DFT results

Within r2SCAN, Zr2InGa2 [P4/mbm] is found to have an electronic density of states near the Fermi level (within about 0.4 eV) of 0.447 states/eV per atom.